- triclinic YLu<sub>2</sub>ScO<sub>6</sub> (#1): DFT (PBEsol) formation enthalpy -3.63 eV per atom
- LaCoAl5 (P4/mmm): r2SCAN-L formation enthalpy -0.38 eV per atom